reaction Ti(CH3CH(CH3)O)2N* → Ti(CH3CH(CH3)O)N* + CH3CH(CH3)O* on N/Ti-terminated TiN(100) by rev-vdW-DF2 => r(Ti···O) of the scissile bond in the transition structure 3.51 Å, ν‡ (magnitude of the imaginary frequency, fixed slab) 24 1/cm, net atomic Bader charges summed over the adsorbate in the transition state -0.94 e, ZPE difference between transition state and initial state -0.03 eV